Q: What does RPBE give for the (10-10) surface of Zr2GeTe (P63/mmc)?
A: The adsorption energy of whole N2 in RPBE is -0.43 eV.

Q: What does RPBE give for a (0001)-oriented Al₇Ag₂Ca₃ surface (R3̄m, No. 166)?
A: The adsorption energy of whole N2 in RPBE is -0.16 eV.

Q: What does RPBE give for a (150)-oriented ZnHf₂N surface (Cmcm, No. 63)?
A: The adsorption energy of whole N2 in RPBE is -1.27 eV.

Q: What does RPBE give for a (210)-oriented NiTaSi surface (Pnma, No. 62)?
A: The adsorption energy of whole N2 in RPBE is -0.53 eV.

Q: What does RPBE give for a (010)-oriented ThSm₃N₄ surface (Cmmm, No. 65)?
A: The adsorption energy of whole N2 in RPBE is -0.15 eV.